At the HSE06 level, C(Si)–V(Si) in 4H-SiC (#186) (4H polytype, charge -1, spin 3/2, on the hexagonal site of Si and the quasi-cubic site of Si, about Cs symmetry, nucleus: C with 3 Si at 1.83 Å, 3.63 Å from the atom with the most spin) shows a principal ¹³C hyperfine value (smallest in size) of 31.0 MHz, a principal ¹³C hyperfine value (middle in size) of 31.1 MHz, a principal ¹³C hyperfine value (largest in size) of 77.9 MHz and a core-polarization part of the isotropic ¹³C hyperfine coupling of -17.6 MHz.